r²SCAN gives the (010) surface plane of orthorhombic Ag1 Al1 Te2 (Pmn21) (8.8 Å thin film) an electron affinity of 4.03 eV.